Computed values

rev-vdW-DF2 run on the reaction Ru(acac)2(CO)2* + O* → Ru(CH3C(O)CHC(CH2)O)(acac)(CO)2* + OH* on Ru(0001) precovered with 7.5 O per nm², 1.59 nm² cell, acac: acetylacetonate (remark: this method missed its lab check on clean surfaces' barriers; the clean surface's cell may differ in width) finished: TS energy shift, covered minus clean surface, gas-referenced = 1.51 eV
r²SCAN+rVV10//rev-vdW-DF2 run on RhCl3(a) → RhCl2(a) + Cl(a) on the Rh(111) surface with a preadsorbed boron density of 23.8 atoms/nm², 1.01 nm² cell (remark: the same calculation in rev-vdW-DF2 missed its lab check on clean surfaces' barriers; the layer has a lower arrangement that the search missed; the saddle has no imaginary mode on a rigid slab; the surface itself rearranges; counts from the reactant's rearranged layer; the saddle is mainly another motion than the bond's breaking; the slab's lower magnetic state isn't used; the clean surface's value is doubtful) finished: TS energy shift, covered minus clean surface, gas-referenced = -0.68 eV
RPBE//rev-vdW-DF2 run on the reaction Ir(acac)(CO)2* → Ir(CH3C(O)CC(CH3)O)(CO)2* + H* on Ir(111) precovered with 15.5 Zn per nm², 1.61 nm² cell, acac: acetylacetonate (remark: it binds differently on the clean surface) finished: TS energy shift, covered minus clean surface, gas-referenced = 3.63 eV
optB88-vdW//rev-vdW-DF2 run on CH3OH(a) → CH3O(a) + H(a) on the Mo(110) surface with a preadsorbed chlorine density of 8.9 atoms/nm², 1.12 nm² cell (remark: the same calculation in rev-vdW-DF2 missed its lab check on clean surfaces' barriers; it binds differently on the clean surface) finished: TS energy shift, covered minus clean surface, gas-referenced = 1.15 eV